formula; theory; remark; enthalpy of activation at 298 K (one step) [kJ/mol]
gas-phase reaction AsH2(iPr) → AsH3 + propene; CCSD(T)//PBE0-D3(BJ); not checked against measurements; 251.1